Within PBEsol on HSE06 geometries, Mg on Ti's site next to a vacancy of O in rutile TiO2 (P42/mnm) (charge -1, spin 1/2, about C1 symmetry, nucleus: Ti with 6 O at 1.88 to 2.02 Å, 2.93 Å from the atom with the most spin) (remark: not checked against measurements) is found to have a quadrupole coupling eQVzz/h of ⁴⁷Ti of 15.3 MHz. Substitutional Ti on the Zr site in monoclinic ZrO2 (P21/c, No. 14) (charge -1, spin 1/2, about C1 symmetry, nucleus: Ti with 7 O at 2.03 to 2.34 Å, part of the defect and with the most spin) was studied in DD-PBE0 on HSE06 geometries (remark: not checked against measurements), where its quadrupole coupling eQVzz/h of ⁴⁷Ti equals 62.4 MHz. Within HSE06 hybrid DFT, a complex of substitutional Zr on the Hf site and substitutional Ti on the Hf site in HfO2 (Pca21, No. 29) (charge +1, spin 1/2, about C1 symmetry, nucleus: Ti with 7 O at 1.88 to 2.27 Å, part of the defect, 2.15 Å from the atom with the most spin) (remark: not checked against measurements; a lower, rearranged state exists; the electron may be partly the host's own) is found to have a quadrupole coupling eQVzz/h of ⁴⁷Ti of 30.7 MHz and a field-gradient asymmetry η of 0.89. Within r²SCAN on HSE06 geometries, a complex of H in an interstitial position and substitutional Ti on the Hf site in ordered Hf0.5Zr0.5O2 (Pc, No. 7) (polar orthorhombic phase, Hf and Zr in alternate (001) planes, charge -2, spin 1/2, about C1 symmetry, nucleus: Ti with 7 O at 2.05 to 2.51 Å, part of the defect and with the most spin) (remark: not checked against measurements) is found to have a quadrupole coupling eQVzz/h of ⁴⁷Ti of 44.2 MHz. Within PBEsol on HSE06 geometries, Si on Al's site next to Ti on Al's site in wurtzite AlN (P63mc) (charge 0, spin 1, about C1 symmetry, nucleus: Ti with 4 N at 2.06 to 2.18 Å, part of the defect and with the most spin) (remark: not checked against measurements) is found to have a quadrupole coupling eQVzz/h of ⁴⁷Ti of -10.6 MHz. Within HSE06 hybrid DFT, substitutional Ni on the Ti site in tetragonal SrTiO3 (I4/mcm, No. 140) (charge -1, spin 1/2, about C1 symmetry, nucleus: Ti with 6 O at 1.84 to 2.04 Å, 3.88 Å from the atom with the most spin, mean of 2 alike) (remark: not checked against measurements; some of the distortion may be the host's own) is found to have a quadrupole coupling eQVzz/h of ⁴⁷Ti of -17.4 MHz and a field-gradient asymmetry η of 0.24.